At the AM05 level, Cu3 Hf1 S1 Se3 in R3m, no. 160 shows a formation energy of -0.5 eV atom⁻¹.